Compound & Theory & Remark & Result \\
\hline
a-Ge$_{38}$As$_{31}$Se$_{31}$ & r2SCAN+rVV10 & a learned potential made the glass & density 4.777 g/cm³; E 35.5 GPa; mean coordination number (MCN) 3.07; mean bond distance 2.456 angstrom; formation energy relative to the pure elements -0.0267 eV per atom \\
a-Se$_{70}$Ge$_{25}$Sb$_5$ & DFT-r2SCAN & a learned potential made the glass & static dielectric constant ε$_0$ 8.75 \\
a-GeO$_2$–ZrO$_2$–Ta$_2$O$_5$ (57.1 mol% GeO$_2$, 33 mol% ZrO$_2$, 9.9 mol% Ta$_2$O$_5$) & r2SCAN+rVV10 & a learned potential made the glass & density 5.170 g/cm³; E 79.4 GPa; average cation CN 5.10; mean bond distance 1.938 angstrom; formation energy relative to the pure elements -2.54 eV per atom \\
amorphous Hf oxynitride with 43% N & DFT-r2SCAN & a learned potential made the glass & static dielectric constant ε$_0$ 23.2 \\
amorphous Si79Al21 oxynitride with 21% N & r2SCAN+rVV10 & a learned potential made the glass & density 2.669 g/cm³; E 121 GPa; average cation CN 4.05; mean bond distance 1.686 angstrom; formation energy relative to the pure elements -2.53 eV per atom \\
amorphous Al43Si38Zr10B9 oxynitride with 16% N & DFT-r2SCAN & a learned potential made the glass & static dielectric constant ε$_0$ 8.06 \\
amorphous Co60B23P17 & DFT-r2SCAN & a learned potential made the glass & density 7.430 g/cm³; mean coordination number (MCN) 11.0; mean bond distance 2.339 angstrom; formation energy relative to the pure elements -0.133 eV per atom \\
amorphous Sn15Ge14Te71 & r2SCAN with HSE06's shift & a learned potential made the glass; this method failed a lab check: Tauc gap, between like materials & calculated Tauc bandgap E$_g$ 0.368 eV \\
a-HfO$_2$–Al$_2$O$_3$–ZrO$_2$ (46.4 mol% HfO$_2$, 19 mol% Al$_2$O$_3$, 34.5 mol% ZrO$_2$) & DFT-r2SCAN & a learned potential made the glass & static dielectric constant ε$_0$ 18.1 \\
a-HfO$_2$-SiO$_2$-ZrO$_2$ (molar ratio 47:31:22) & r2SCAN+rVV10 & a learned potential made the glass & density 6.319 g/cm³; E 123 GPa; average cation CN 5.63; mean bond distance 2.008 angstrom; formation energy relative to the pure elements -3.44 eV per atom \\
a-HfO$_2$-SiO$_2$ (molar ratio 94:6) & DFT-r2SCAN & a learned potential made the glass & static dielectric constant ε$_0$ 16.9 \\
a-Te$_{40}$Se$_{36}$Ge$_{24}$ & r2SCAN+rVV10 & a learned potential made the glass & density 4.857 g/cm³; E 17.1 GPa; mean coordination number (MCN) 2.52; mean bond distance 2.531 angstrom; formation energy relative to the pure elements -0.0590 eV per atom \\
a-Se$_{41.5}$As$_{24}$Sb$_{23}$Ge$_{11.5}$ & DFT-HSE06 & a learned potential made the glass & calculated E$_g$ (without band tails) 1.74 eV \\
amorphous Al82Hf18 oxynitride with 48% N & r2SCAN with HSE06's shift & a learned potential made the glass & calculated Tauc bandgap E$_g$ 4.18 eV; refractive index at 633 nm 1.998 \\
amorphous Ge6Sb6Se88 & DFT-r2SCAN & a learned potential made the glass & static dielectric constant ε$_0$ 11.0 \\
a-Al$_2$O$_3$-ZrO$_2$ (molar ratio 75.4:24.6) & r2SCAN with HSE06's shift & a learned potential made the glass & calculated Tauc bandgap E$_g$ 5.55 eV; refractive index at 633 nm 1.785 \\